η-AuSn4 (space group Ccce), -2.25% biaxial (001) strain at constant perpendicular cell length | DFT-PBEsol | average nearest-neighbour interatomic distance 2.820 Å | shortest Sn–neighbor distance in the first coordination shell 2.820 Å | maximum distance from Sn to its first-shell neighbors 2.966 Å
YMn7O12 (space group Im-3) | DFT (r2SCAN) | magnetic moment per atom 1.40 μ_B/atom